{"compound": "the gas-phase reaction AlMe2Br → AlMe2 + Br", "method": "PBE0-D3(BJ)", "Al-Br bond distance to the departing ligand in the reactant complex [Å]": 2.271, "summed Wiberg-Mayer bond order to the departing ligand": 1.00, "relaxed force constant of the breaking bond [N/m]": 194, "total Bader charge of the departing ligand in the reactant complex [e]": -0.82, "unrelaxed electronic dissociation energy [kJ mol⁻¹]": 455}
{"compound": "gas-phase reaction AlH2Br → AlH2 + Br", "method": "PBE0-D3(BJ)", "Al-Br bond distance to the departing ligand in the reactant complex [Å]": 2.252, "summed Wiberg-Mayer bond order to the departing ligand": 1.05, "relaxed force constant of the breaking bond [N/m]": 211, "total Bader charge of the departing ligand in the reactant complex [e]": -0.80, "unrelaxed electronic dissociation energy [kJ mol⁻¹]": 445}